Computed values

Compound & Space group & Case & Functional & Energy of adsorption of CO from the Heyd–Scuseria–Ernzerhof (HSE06) functional [eV] \\
\hline
alpha-SnO(001) surface & - & - & the study of adsorption in HSE06 (starting from r2SCAN+rVV10's structures) & 0.00 \\
zeta-Nb$_2$O$_5$(111) surface & - & - & the study of adsorption in HSE06 (starting from r2SCAN's structures) & -0.27 \\
Li$_2$MgGeTe$_4$(110) surface & #82 & - & the study of adsorption in HSE06 (starting from r2SCAN's structures) & -0.29 \\
BaZnVF$_7$(100) surface & #14 & - & the study of adsorption in HSE06 (starting from r2SCAN+rVV10's structures) & -0.20 \\
Zn$_3$BeTe$_4$(102) surface & #121 & slab: large & the study of adsorption in HSE06 (starting from r2SCAN+rVV10's structures) & -0.67 \\
Ba2CaMoO6 & Fm-3m & (100) surface & the study of adsorption in HSE06 (starting from r2SCAN's structures) & -0.22 \\
GeSiS4 & P21/c & (100) surface, slab: large & the study of adsorption in HSE06 (starting from r2SCAN+rVV10's structures) & 0.01 \\
Na$_2$AgGdBr$_6$(10$\bar{1}$1) surface & #148 & - & the study of adsorption in HSE06 (starting from r2SCAN+rVV10's structures) & -0.188 \\
Na$_3$GeTe$_3$(010) surface & #14 & - & the study of adsorption in HSE06 (starting from r2SCAN+rVV10's structures) & -0.17 \\
Ru2Pt & R-3m & (0001) surface & the study of adsorption in HSE06 (starting from r2SCAN's structures) & -1.391 \\
SbSeI & Pnma & (101) surface & the study of adsorption in HSE06 (starting from r2SCAN+rVV10's structures) & -0.06 \\
Zr$_2$Ir$_3$Si$_5$(101) surface & #72 & - & the study of adsorption in HSE06 (starting from r2SCAN's structures) & -1.713 \\
B19 MoRh(100) surface & - & - & the study of adsorption in HSE06 (starting from r2SCAN's structures) & -1.90 \\
Ca$_2$TiPt$_7$As$_2$P(001) surface & #119 & - & the study of adsorption in HSE06 (starting from r2SCAN's structures) & -1.298 \\
sulvanite Cu$_3$TaTe$_4$(100) surface & - & - & the study of adsorption in HSE06 (starting from r2SCAN's structures) & -1.16 \\
Rb3TlAu6Se5 & P-62c & (10-12) surface, slab: large & the study of adsorption in HSE06 (starting from r2SCAN+rVV10's structures) & -0.10 \\